[HSE06 on r2SCAN geometries] Si (Fd-3m) with As on 1.56% of the Si sites (7.7×10²⁰ cm⁻³), periodic array of neutral dopants, at the undoped r2SCAN lattice, no spin-orbit coupling (remark: not checked against measurements): E_F − E_C (undoped host with the same number of electrons in jellium) = 0.245 eV
[HSE06 on r2SCAN geometries] SiC (P63mc), interstitial C at the Si core of the basal 30° Shockley partial, 4H polytype, Burgers vector 1/3⟨1-100⟩, line along ⟨11-20⟩, glide plane (0001), core structure: glide set, with its core atoms paired along the line, one defect per 12.3 Å of line (remark: not checked against measurements): ground-state charge of the core-segregated defect with E_F at the middle of the band gap = 1 e, most stable charge state in the bulk with the Fermi level at mid-gap = 0.00 e, core-site defect level (+2/+1) above bulk E_v = 1.00 eV, core-site defect level (+1/0) above bulk E_v = 1.60 eV, core-site defect level (0/-1) above bulk E_v = 2.19 eV, (+2/+1) transition level above the bulk valence band maximum for the defect in bulk material = 0.99 eV
[RPBE//rev-vdW-DF2] Ru(0001) surface reaction step RuCl2(CO)3(s) + Si(CH3)3(s) → RuCl(CO)3(s) + SiCl(CH3)3(s), with (s) denoting an adsorbed surface species (remark: an earlier saddle may be higher): E_a relative to separately adsorbed reactants = 1.55 eV
[harmonic transition-state theory on optB88-vdW//rev-vdW-DF2] the reaction CCHCHCCHC* → CHCCHCHC* + C* on Rh(111) (remark: the same calculation in rev-vdW-DF2 missed its lab check on barriers): log10 of the forward rate constant in s⁻¹ at 200 °C = 0.8, log10 of the forward rate constant in s⁻¹ at 300 °C = 3.0, log10 of the forward rate constant in s⁻¹ at 400 °C = 4.6, log10 of the backward rate constant in site⁻¹ s⁻¹ at 300 °C and unit coverages = 3.3
[harmonic transition-state theory on r2SCAN+rVV10//rev-vdW-DF2] the reaction SiICH2CHCH2* → SiCH2CHCH2* + I* on Co/Si-terminated CoSi(100) (remark: the same calculation in rev-vdW-DF2 missed its lab check on barriers; the slab's lower magnetic state isn't used): log10 of the forward rate constant in s⁻¹ at 200 °C = 8.3, log10 of the forward rate constant in s⁻¹ at 300 °C = 9.0, log10 of the forward rate constant in s⁻¹ at 400 °C = 9.5, log10 of the backward rate constant in site⁻¹ s⁻¹ at 300 °C and unit coverages = 11.9
[PBE0-D3(BJ)//ωB97X-D3(BJ)] the gas-phase dissociative electron attachment e⁻ + B(O)Me → BMe + O⁻ (remark: not checked against measurements): 0 K thermochemical limit for the reaction = 7.90 eV
[PBE0-D3(BJ)//ωB97X-D3(BJ)] gas-phase ligand exchange WH2Cp2 + AlCl3 → WH2CpCl + AlCpCl2 (remark: not checked against measurements): enthalpy change from reactants to products at 298 K = 166.9 kJ mol⁻¹
[rev-vdW-DF2//r2SCAN+rVV10] bare W(110), reaction Mo(NtBu)2(NMe2)2 → Mo(NtBu)2(NMe2)* + NMe2* (Mo(NtBu)2(NMe2)2 = bis(tert-butylimido)bis(dimethylamido)molybdenum) at a full inhibitor layer of acetylacetone (enol) (bound by Hacac → C5H7O2* + ½ H2; 2.7 per nm²), less one molecule per cell,, 1.48 nm² cell (remark: not checked against measurements; a product has no bond to the surface, and might desorb): reaction energy with the products still adsorbed, referenced to the separated reactants = -0.17 eV
[harmonic transition-state theory on optB88-vdW//rev-vdW-DF2] Ta(CH3O)3* + NH3* formation from Ta(CH3O)3(NH3)* on the (10-11) plane of ε-TaN with a terminating N layer (remark: the same calculation in rev-vdW-DF2 missed its lab check on barriers): log10 of the forward rate constant in s⁻¹ at 200 °C = 4.2, log10 of the forward rate constant in s⁻¹ at 300 °C = 5.9, log10 of the forward rate constant in s⁻¹ at 400 °C = 7.1, log10 of the backward rate constant in site⁻¹ s⁻¹ at 300 °C and unit coverages = -2.8
[LAK on r2SCAN geometries] non-crystalline In–Ga–Zn oxide with [In]:[Ga]:[Zn] = 1:2:1, Ga atom (bonded to 5 O; 3.94 Å from the defect) at interstitial H (charge -1; as H on metal; nearest metals Zn at 1.7 Å, In at 2.0 Å, In at 2.6 Å, Zn at 3.0 Å and Ga at 3.1 Å) (remark: such values missed their lab check; a learned potential made the glass; usually not the lowest form at this charge): C_Q (e²qQ/h) of ⁷¹Ga = -24.8 MHz
[rev-vdW-DF2] elementary step CH3CH2C* → CH3CHC* + H* at the N/Ti-terminated (100) surface of TiN: transition-state C–H bond length for the bond being broken = 1.88 Å, magnitude of the TS imaginary frequency with the slab atoms held fixed = 182 cm⁻¹, net Bader charge of the adsorbate at the transition state = -0.47 e, ZPE correction to the forward barrier = -0.14 eV
[HSE06 on r2SCAN geometries] non-crystalline In–Ga–Zn oxide with [In]:[Ga]:[Zn] = 2:1:1, In atom (bonded to 5 O; 3.13 Å from the defect) at interstitial H (charge -1; as a hydroxyl; nearest metals In at 2.5 Å, In at 2.7 Å, Zn at 2.8 Å, Zn at 2.8 Å and In at 2.9 Å) (remark: such values missed their lab check, which had only other elements; a learned potential made the glass; the structure isn't a minimum in HSE06; metals trap two of the electrons, and in HSE06 such forms are almost never as stable as charge +1; includes a lasting rearrangement of the glass; the sign means little, as η is near 1): C_Q(¹¹⁵In) = -229 MHz
[r2SCAN meta-GGA] fluorine-doped R3m InGaZnO4 with a dopant concentration of 3.1×10²¹ cm⁻³ (6.25% of the oxygen sites), crystal with Ga and Zn in separate layers, periodic array of neutral dopants, site beside 1 Ga and 3 Zn, at the undoped r2SCAN lattice, site symmetry 3m, no spin-orbit coupling (remark: not checked against measurements; another form is close in energy, and other methods may prefer it): Fermi level position above the CBM = 1.972 eV
[optB86b-vdW] parallel-stacked bilayer H-MoTe2 (AbA BcB), biaxial strain of -1%, stacking sequence read from the bottom up, capital letters denote anions (remark: not checked against measurements; sensitive to the choice of valence shells): vertical separation between the closest atomic planes of neighboring layers = 3.471 Å
[r2SCAN+rVV10//rev-vdW-DF2] CCO on the (321) surface of molybdenum (remark: the same calculation in rev-vdW-DF2 missed its lab check): formation energy (gas-phase references: CH4, H2O, H2) = 1.69 eV
[r2SCAN meta-GGA] rhombohedral FOY (R-3m), W_Y: Q_Bader(W), q = +3 = 3.14 e, Q_Bader(W), q = +2 = 2.78 e, Q_Bader(W), q = +1 = 2.39 e, Q_Bader(W), q = -1 = 1.39 e, Q_Bader(W), q = -2 = 0.96 e, Q_Bader(W), q = -3 = 0.58 e
[ωB97M-V] gas-phase reaction TaH5 + NH3 → TaH4(NH2) + H2: magnitude of the imaginary frequency at the transition state = 1385 cm⁻¹, length of the N-H bond being cleaved at the first-order saddle point = 1.283 Å, length of the Ta-H bond being cleaved at the first-order saddle point = 1.861 Å, r_TS(H-H, forming) = 1.106 Å, forming Ta-N bond length in the transition state = 2.122 Å
[r2SCAN on r2SCAN+rVV10 geometries] borophosphosilicate glass (BPSG) with 3 B and 2 P atoms per 14 Si atoms (Si28B6P4O75 cell), one NH3 molecule, most favorable site in one cell, center to nearest glass atom 2.18 Å before insertion, shortest contact after insertion 1.67 Å for N–B (remark: not checked against measurements; the glass is a bond-switching model): ΔE_sol (free gas → dissolved state, negative if exothermic) = -0.75 eV
[transition-state theory on HSE06-D3(BJ)//r2SCAN+rVV10] otherwise hydrogen-covered silicon (001)-(2×1) surface, reaction SiH4(g) → SiH3* + H* (dissociative adsorption) at the two atoms of one dimer (bare Ge and bare Ge), periodic surface cell, 2.36 nm² (remark: r2SCAN+rVV10 missed its lab check on barriers): log10 r (r in s⁻¹ per free site), from the gas phase at 1 Torr and 400 °C = 1.8, log10 r (r in s⁻¹ per free site), from the gas phase at 1 Torr and 600 °C = 2.2, log10 r (r in s⁻¹ per free site), from the gas phase at 1 Torr and 800 °C = 2.5, log10 r (r in s⁻¹ per free site), from the gas phase at 1 Torr and 1000 °C = 2.7, lg(k/s⁻¹), adsorbed state → TS, at 400 °C = 8.2, lg(k/s⁻¹), adsorbed state → TS, at 600 °C = 9.1
[dielectric-dependent range-separated hybrid r2SCAN] freestanding 1T-ZrSe2 monolayer with one Zr vacancy (remark: one charge is never the lowest in HSE06 (negative U); such values missed their lab check): (2+/1+) CTL above the VBM = 0.35 eV, (2+/1+) CTL below the CBM = 1.47 eV, position of the +2/+1 defect transition level relative to E_vac = -6.14 eV, (1+/0) CTL above the VBM = 0.06 eV, (1+/0) CTL below the CBM = 1.76 eV, position of the +1/0 defect transition level relative to E_vac = -6.44 eV
[HSE06 on r2SCAN geometries] non-crystalline In–Ga–Zn oxide with [In]:[Ga]:[Zn] = 5:1:3, In atom (bonded to 5 O at 2.05 to 2.28 Å), undefected host, quenched structure no. 3 (remark: such values missed their lab check, which had only other elements; a learned potential made the glass): C_Q(¹¹⁵In) = -91 MHz
[HSE06 on r2SCAN geometries] non-crystalline In–Ga–Zn oxide with [In]:[Ga]:[Zn] = 3:1:2, O atom (bonded to 3 In and 1 Zn; 3.04 Å from the defect) at interstitial H (charge -1; as a hydroxyl; nearest metals Ga at 2.3 Å, In at 2.7 Å, In at 2.7 Å, Zn at 3.1 Å and In at 3.2 Å) (remark: such values missed their lab check; a learned potential made the glass; metals trap two of the electrons, and in HSE06 such forms are almost never as stable as charge +1; includes a lasting rearrangement of the glass): C_Q (e²qQ/h) of ¹⁷O = 2.13 MHz
[harmonic transition-state theory on r2SCAN+rVV10//rev-vdW-DF2] conversion of cyclo[C(CH2)CHCHCHCH]* to cyclo[C(CH2)CCHCHCH]* + H* over PtSi(011) (Si-terminated, axes chosen so that b < a < c) (remark: the same calculation in rev-vdW-DF2 missed its lab check on barriers; only an estimate, as no saddle converged): log10 of the forward rate constant in s⁻¹ at 200 °C = -2.9, log10 of the forward rate constant in s⁻¹ at 300 °C = 0.0, log10 of the forward rate constant in s⁻¹ at 400 °C = 2.0, log10 of the backward rate constant in site⁻¹ s⁻¹ at 300 °C and unit coverages = 2.1, log10 of the reactive sticking probability at 300 °C = 0.0
[transition-state theory on HSE06-D3(BJ)//r2SCAN+rVV10] amorphous SiO2 with 4.1 OH/nm², reaction O-H* + HfI4 → O-HfI3* + HI at a full inhibitor layer of butylphosphonic acid (bound by BuPO3H2 + OH* → PC4H10O3* + H2O; 3.4 per nm²), less one molecule per cell,, 1.45 nm² supercell, gas pressure 10 Pa (remark: not checked against measurements; an unconfirmed saddle; one patch of a glass that a learned potential made; the slab has a lower form; with estimated vibrations): log10 k_fwd (k_fwd in s⁻¹, adsorbed reactant) at 250 °C = -0.6
[PBEsol on r2SCAN+rVV10 geometries] a free-standing (011) film of 12 cation layers cut from polar orthorhombic (Pca21) HfO2, polar axis c, with 1 × (OH⁻ added on the positive face and H⁺ added on the negative face) per 37 Å² cell (remark: not checked against measurements; sensitive to the arrangement of H): vacuum level offset ΔE_vac (positive polar face minus negative polar face) = 1.31 eV
[r2SCAN meta-GGA] polar Pca2₁ phase of HfO2 with 6.25 cat.% Ti, stress-free, single Hf30Ti2O64 special quasirandom structure, collective polarization reversal through the Pbcm intermediate with oxygen crossing the cation planes (remark: not checked against measurements): polarization switching barrier = 166.0 meV per formula unit, reaction energy of polarization switching, E_final − E_initial, without dopant rearrangement = 0.1 meV per formula unit, spontaneous polarization P_s (half the switched charge along c) = 70.6 μC cm⁻²
[transition-state theory on PBE0-D3(BJ) with Lindemann falloff] the gas-phase reaction Al(CH3CH(CH2)CH3)2(hfac) → AlH(CH3CH(CH2)CH3)(hfac) + CH3C(CH2)CH3, hfac: hexafluoroacetylacetonate (remark: the same calculation in ωB97M-V missed its lab check on main-group rates): log10(k/s⁻¹) at 300 °C and 100 Pa N2 = -3.6
[LC-ωPBE-D3(BJ)/SMD//B3LYP-D4 with no outer waters] the aqueous conversion of [Ni(OH)3(H2O)3]⁻ (distorted octahedral, triplet) to [Ni(OH)3(H2O)2]⁻ (square pyramidal, triplet), balanced by liquid water (remark: not checked against measurements): standard Gibbs free energy change at 25 °C = -10.1 kJ mol⁻¹
[rev-vdW-DF2//r2SCAN+rVV10] NiF2(110), reaction NiCl* + F* + HCl(g) → NiCl2* + HF(g) at a top Ni atom (originally bonded to 5 F), 1.20 nm² cell (remark: not checked against measurements; a state may be metastable; its electronic state is in doubt): reaction energy of the ligand's uptake = -0.20 eV
[r2SCAN+rVV10] adsorbed NH2 on rutile SnO2(110) after fluorination to 4.7 terminal plus 4.7 bridging F per nm², molecular adsorption, coverage 0.78 nm⁻²: shortest N_ads–Sn_surf bond distance = 2.24 Å, min. d(H···F), H-bond with the adsorbed molecule's N-H as the donor = 1.99 Å, largest change in N-H bond length on adsorption = -0.008 Å
[r2SCAN+rVV10] wurtzite Al0.75Sc0.25N:Ca (6.25% of cation sites) with compensating N vacancies (2.08% of N sites), fully relaxed Al33Sc12Ca3N47 supercell, one special quasi-random structure: cell volume divided by the number of cation sites = 23.07 Å^3, c-to-a ratio = 1.514, mean dimensionless internal parameter, u = 0.4036
[r2SCAN meta-GGA] CaF2 (Fm-3m), fluorite, sheared on the (001) plane in the [100] direction, all other stresses relaxed to zero (remark: past the first instability in r2SCAN): ΔV/V_0 at shear strain γ = 24.5% = 2.6 %, ΔV/V_0 at shear strain γ = 28% = 3.5 %, ΔV/V_0 at shear strain γ = 31.5% = 4.5 %, ΔV/V_0 at shear strain γ = 35% = 5.7 %, ΔV/V_0 at shear strain γ = 38.5% = 7.0 %, ΔV/V_0 at shear strain γ = 42% = 8.5 %